Computed values

When GeSSe [P21/c] is calculated with r2SCAN+rVV10, the calculated band gap is 2.25 eV.
When a (101̄0) slab of Ti₂FeAl₃ [P6₃/mmc] (4.4 Å thick) is calculated with r2SCAN, the calculated band gap is 0.00 eV.
We ran HSE06 on a (100) slab of V₃PtN [C2/m] (17.6 Å thick) and found that its calculated band gap is 0.00 eV.
When Ba₂NH [P3̄m1] is calculated with HSE06, the calculated band gap is 2.41 eV.